Simulation summary

* silicon (100)-(2×1) surface, dimer dangling bonds each saturated by one H, reaction Si-H* + HfBr4 → Si-HfBr3* + HBr (ligand exchange on a hydrogen-ended surface), A = 1.18 nm² per surface cell: transition-state theory on HSE06-D3(BJ)//r2SCAN+rVV10 (remark: not checked against measurements; the products lie above the transition state) lg(r/s⁻¹) per free surface site, gas → TS, 1 Torr, 100 °C -10.5, lg(r/s⁻¹) per free surface site, gas → TS, 1 Torr, 200 °C -8.0, lg(r/s⁻¹) per free surface site, gas → TS, 1 Torr, 300 °C -6.4, lg(r/s⁻¹) per free surface site, gas → TS, 1 Torr, 400 °C -5.2, log10(k/s⁻¹) from the adsorbed state at 100 °C -7.8, log10(k/s⁻¹) from the adsorbed state at 200 °C -3.3